Simulation summary

1. monoclinic BiInAg7Au (space group Pm, No. 6): DFT (PBEsol) avg. NN distance at the Bi site (12 neighbors) 3.376 Å